Calculated properties

CdGeTe3 (space group R3m, #160)
functional: r²SCAN+D4
magnetic moment: 0.0 μ_B/atom

YSbTe4 (space group P4/nmm)
functional: optB86b-vdW
magnetic moment: 0.0 μ_B/atom

Au3La3Sb4 (space group I-43d, #220)
functional: r²SCAN+rVV10
magnetic moment: 0.0 μ_B/atom

Be2CrTe3 (space group P2/m)
functional: DFT-r2SCAN
magnetic moment: 0.0 μ_B/atom